Simulation summary

[HSE06] 4H-SiC, Sc-Be pair (Sc_Si–Be_Si) (remark: Be_Si–Sc_Si(+1) can rearrange into a lower defect; Be_Si–Sc_Si can rearrange into a lower defect; shallow levels aren't counted): highest stable charge state = 1 e
[HSE06] HfZrO₄ (hafnium zirconium oxide) (Pc), Ti-Sc pair (Ti_Hf–Sc_Hf), chemically ordered alloy (remark: the host may rearrange around Sc_Hf–Ti_Hf(+2); shallow levels aren't counted): highest stable charge state = 2 e
[HSE06] w-AlN, vacancy-O pair (Vac_Al–O_N) (remark: shallow levels aren't counted): highest stable charge state = 1 e, min. stable charge state = -2 e
[HSE06] diamond cubic Si (Fd3̄m), Si-P pair (Siᵢ–P_Si) (remark: P_Si–Si_i(+1) has rearranged away from the named sites; shallow levels aren't counted): highest stable charge state = 1 e